Simulation summary

r2SCAN gives Pr2Co3OsSi4 in P-4m2 a ΔE_f of -0.7 eV atom⁻¹.
vdW-DF3-opt2 gives As1 S1 Si1 in Pnna a ΔE_f of -0.4 eV atom⁻¹.
r2SCAN predicts that YRh3B2 in P6/mmm has a ΔE_f of -0.8 eV atom⁻¹.
r2SCAN predicts that Ba3 O6 V1 in P-1 has a ΔE_f of -2.6 eV atom⁻¹.